At the LAK on r2SCAN geometries level, an O atom (bonded to 1 In and 2 Ga; 2.93 Å from the defect) at interstitial H (charge -1; as H on metal; nearest metals Ga at 1.6 Å, Ga at 2.2 Å, In at 2.2 Å, Ga at 2.8 Å and Zn at 3.0 Å) in melt-quenched amorphous InGaZnO$_4$ (quench rate 270 K/ps) (remark: such values missed their lab check; a learned potential made the glass; usually not the lowest form at this charge) shows a quadrupole coupling C_Q of ¹⁷O of 4.77 MHz.